Simulation summary

We ran GGA-PBEsol on H-phase Ti2CS and found that its enthalpy of formation is -1.4 eV per atom.